- Zr3Pd4P3 (401) surface (Pnma, No. 62): DFT-r2SCAN surface energy 1.76 J/m²
- Rh4SnBi4Sb3 (P1), (001) surface: r²SCAN+rVV10 surface energy 1.05 J/m²
- zinc silicate-II: r²SCAN+rVV10 G 44 GPa, Young's modulus 122 GPa
- ScAlF6 (R-3): DFT-r2SCAN net spin moment 0.00 μB per atom